Within LAK on r²SCAN geometries, Sb-doped Zn₂SnO₄ (P₄₁₂₂) with 6.25% of the Sn sites substituted (7.7×10²⁰ cm⁻³) (periodically repeated neutral dopants, lattice constants fixed at the undoped r2SCAN values, no SOC) (remark: not checked against measurements) is found to have a calculated undoped host band gap of 2.267 eV.